DFT results

HSE06 run on olivine-type Mg₂GeS₄, wavelength: 589 finished: index of refraction at λ = 589 nm (HSE06) = 2.30, Δn at 589 nm (HSE06 bands) = 0.115
HSE06 run on Al2 Ge1 N4 Zn1 [I4̄2m, tetragonal], wavelength: 589 finished: index of refraction at λ = 589 nm (HSE06) = 2.14, Δn at 589 nm (HSE06 bands) = 0.008